{"formula": "Hf2ZrTiN4", "sg": "Cmmm", "xc": "PET-OMAD-S (machine-learned potential)", "lowest optical phonon at the zone centre (negative if imaginary) [cm⁻¹]": 125.8}
{"formula": "rock salt LiCl", "sg": "Fm3̄m, #225", "case": "ε_biax = +2% in the (001) plane, all other strains zero", "xc": "PBEsol", "lowest optical phonon at the zone centre (negative if imaginary) [cm⁻¹]": 162.1, "mean electronic relative permittivity": 3.014, "long-wavelength refractive index (mean over directions)": 1.736, "birefringence (extraordinary less ordinary index)": -0.004, "expt.": "unstrained LiCl (NaCl type, Fm-3m): refractive index 1.662 (at 589 nm, 291 K); unstrained LiCl (rocksalt, Fm-3m): electronic permittivity 2.7 (long-wavelength electronic)"}
{"formula": "3R-WS₂", "sg": "R3m, #160", "case": "-1% biaxial strain parallel to (101̄0)", "xc": "GFN1-xTB (tight binding)", "lowest optical phonon at the zone centre (negative if imaginary) [cm⁻¹]": 310.5}
{"formula": "ThB12", "sg": "Fm-3m", "case": "at 2.5 GPa", "xc": "SevenNet-l3i5 (machine-learned potential)", "lowest optical phonon at the zone centre (negative if imaginary) [cm⁻¹]": 158.6}
{"formula": "WC-type WN", "case": "+3.6% [11̄00] uniaxial strain, lateral dimensions fixed", "xc": "PBEsol", "lowest optical phonon at the zone centre (negative if imaginary) [cm⁻¹]": 426.2}
{"formula": "tetragonal CsSnI₂Br", "sg": "P4/mmm, #123", "case": "+1.6% biaxial strain parallel to (001)", "xc": "LDA", "lowest optical phonon at the zone centre (negative if imaginary) [cm⁻¹]": -67.54}
{"formula": "tetragonal W₃MoO₁₂", "sg": "P4, #75", "case": "-2% biaxial strain parallel to (001)", "xc": "PBE", "lowest optical phonon at the zone centre (negative if imaginary) [cm⁻¹]": -162.2}
{"formula": "tetragonal HfZrSe₄", "sg": "I4̄m2, #119", "case": "at 1.5 gigapascals", "xc": "MACE-MPA-0 (machine-learned potential)", "lowest optical phonon at the zone centre (negative if imaginary) [cm⁻¹]": -36.54}
{"formula": "MgSiO3", "sg": "R32", "xc": "r2SCAN", "lowest optical phonon at the zone centre (negative if imaginary) [cm⁻¹]": 235.8}
{"formula": "orthorhombic Al₃AsSb₂", "sg": "Imm2, #44", "xc": "r2SCAN", "lowest optical phonon at the zone centre (negative if imaginary) [cm⁻¹]": 72.05}
{"formula": "cubic NiHg₄", "sg": "Im3̄m, #229", "xc": "PBEsol", "lowest optical phonon at the zone centre (negative if imaginary) [cm⁻¹]": 35.89}
{"formula": "trigonal Al₂B₂N₃P", "sg": "P3m1, #156", "xc": "PET-OMat-S (machine-learned potential)", "lowest optical phonon at the zone centre (negative if imaginary) [cm⁻¹]": 107.1}
{"formula": "ferroelectric NaNO₂", "xc": "PBEsol", "lowest optical phonon at the zone centre (negative if imaginary) [cm⁻¹]": 129.9}
{"formula": "hexagonal Zr₆PtGa₂", "sg": "P6̄2m, #189", "xc": "PBEsol", "lowest optical phonon at the zone centre (negative if imaginary) [cm⁻¹]": 88.55}
{"formula": "hexagonal Ir₂Si", "sg": "P6₃/mmc, #194", "case": "at 5 gigapascals", "xc": "r2SCAN", "lowest optical phonon at the zone centre (negative if imaginary) [cm⁻¹]": -160.4}
{"formula": "cubic Au₃In", "sg": "Pm3̄m, #221", "xc": "PBEsol", "lowest optical phonon at the zone centre (negative if imaginary) [cm⁻¹]": 54.64}